DFT results

formula & space group & method & result \\
\hline
BaSr₂ZnTe₄ & P2/m & r²SCAN & calculated smallest direct gap 0.838 eV \\
C₁₀H₁₂P₂O₈S₂ & P1̄ & rVV10 & calculated band gap 2.95 eV \\